At the r2SCAN+rVV10 level, the (1 0 2) facet of ScSbTe3 (Pnma, #62) (outermost layer Sb (out of SbTe3), subsurface Te, 2 Te (out of SbTe3), Sc and Te, from the bulk band edges) shows an ionization potential of 4.54 eV.
At the r2SCAN+U level, the (10-2) surface of Cs2Fe(SO4)2·6H2O (P21/c) (ending in half a plane of H over half a plane of H and H, from the bulk band edges) shows an electron affinity of 0.86 eV.